Simulation summary

compound  case  functional  remark  result
V_O near the m-HfO2(001)/a-SiO2 interface  3.5 Å into the monoclinic HfO2 from interface 2, at a site bonded to 3 Hf  TASK  one site in one model; the defect moves or rebonds away from this site; a nearby site is lower; a lower state of another sort isn't counted; the same calculation in HSE06 missed its lab check  transition level above valence band of monoclinic HfO2 (+2/+1) 3.38 eV
gas-phase reaction SiCl3(NEt2) → SiHCl3 + EtN=CHMe  -  ωB97M-V//PBE0-D3(BJ)  not checked against measurements  activation enthalpy at 298 K (one step) 286.6 kJ/mol; Gibbs energy of activation at 298 K and 1 bar (one step) 287 kJ/mol; Gibbs energy of activation at 500 K and 1 bar (one step) 287 kJ/mol; Gibbs energy of activation at 700 K and 1 bar (one step) 288 kJ/mol
cleavage of CH4* into CH3* and H* on Rh(111) with 7.9 CH3 per nm² preadsorbed  1.01 nm² cell  optB88-vdW//rev-vdW-DF2  the same calculation in rev-vdW-DF2 missed its lab check on clean surfaces' barriers; the layer rearranges into a higher form than its reference, and a lower one may exist; the barrier may be too high, as the path starts above the reactants' lowest state; the search may have missed a lower arrangement of the layer  reverse activation barrier from the separately adsorbed products 0.40 eV
C11b WSi2 with Cl substituted on Si sites at the (114)[1-10] symmetric tilt grain boundary  one solute atom per 0.82 nm²  DFT-r2SCAN  not checked against measurements  Rice-Wang change in the work of separation per solute atom (negative if embrittling) (solute at its most stable site on either fracture surface) -3.85 eV; change in the work of separation per area (solute at its most stable site on either fracture surface) -0.76 J/m²; free-surface segregation energy from a substitutional site in bulk WSi2 (negative if bound) (solute at its most stable site on either fracture surface) -5.95 eV